Calculated properties

PdPtGeSi (space group P4mm, tetragonal) by MACE-MPA-0 (machine-learned potential) -> Voigt–Reuss–Hill shear modulus 52.05 GPa, VRH Young's modulus 139.6 GPa, elastic tensor component C<sub>11</sub> 174.5 GPa, elastic tensor component C<sub>12</sub> 128.1 GPa, elastic tensor component C<sub>13</sub> 104.7 GPa, elastic tensor component C<sub>33</sub> 318.7 GPa
BaIrRhO6 (space group P-31m) by SevenNet-l3i5 (machine-learned potential) -> Voigt–Reuss–Hill shear modulus 29.25 GPa, VRH Young's modulus 77.76 GPa, elastic tensor component C<sub>11</sub> 149.7 GPa, elastic tensor component C<sub>12</sub> 84.86 GPa, elastic tensor component C<sub>13</sub> 45.76 GPa, elastic tensor component C<sub>33</sub> 83.00 GPa
HgAsSb (space group P3m1, trigonal) by vdW-DF3-opt1 -> Voigt–Reuss–Hill shear modulus 15.52 GPa, VRH Young's modulus 39.95 GPa, elastic tensor component C<sub>11</sub> 70.48 GPa, elastic tensor component C<sub>12</sub> 15.09 GPa, elastic tensor component C<sub>13</sub> 22.35 GPa, elastic tensor component C<sub>33</sub> 33.93 GPa
ZnCu<sub>2</sub>SiS<sub>2</sub>Te<sub>2</sub> (space group C2, monoclinic) by PET-MAD-S 1.6 (machine-learned potential) -> Voigt–Reuss–Hill shear modulus 30.89 GPa, VRH Young's modulus 80.20 GPa, ν<sub>VRH</sub> 0.298, polycrystalline P-wave velocity 4.578 km s⁻¹, polycrystalline shear wave velocity 2.455 km s⁻¹, Debye temperature (elastic) 291.9 K
FeAgI<sub>4</sub> (space group C2, monoclinic) by PET-OMat-S (machine-learned potential) -> Voigt–Reuss–Hill shear modulus 2.88 GPa, VRH Young's modulus 6.90 GPa, ν<sub>VRH</sub> 0.198, polycrystalline P-wave velocity 1.336 km s⁻¹, polycrystalline shear wave velocity 0.820 km s⁻¹, Debye temperature (elastic) 76.67 K
HgAuCsSe<sub>2</sub> (space group Cmme, orthorhombic) by r2SCAN -> Voigt–Reuss–Hill shear modulus 6.55 GPa, VRH Young's modulus 17.57 GPa, ν<sub>VRH</sub> 0.342, polycrystalline P-wave velocity 1.958 km s⁻¹, polycrystalline shear wave velocity 0.960 km s⁻¹
Sn<sub>2</sub>Mn<sub>3</sub>S<sub>2</sub> (space group R-3m, rhombohedral) by SevenNet-l3i5 (machine-learned potential) -> Voigt–Reuss–Hill shear modulus 28.16 GPa, VRH Young's modulus 77.16 GPa, elastic tensor component C<sub>11</sub> 150.7 GPa, elastic tensor component C<sub>12</sub> 75.50 GPa, elastic tensor component C<sub>13</sub> 71.90 GPa, elastic tensor component C<sub>33</sub> 150.2 GPa
SnInAgTe<sub>4</sub> (space group I-4, tetragonal) by MACE-MPA-0 (machine-learned potential) -> Voigt–Reuss–Hill shear modulus 11.06 GPa, VRH Young's modulus 28.46 GPa, elastic tensor component C<sub>11</sub> 28.95 GPa, elastic tensor component C<sub>12</sub> 17.34 GPa, elastic tensor component C<sub>13</sub> 18.64 GPa, elastic tensor component C<sub>33</sub> 33.97 GPa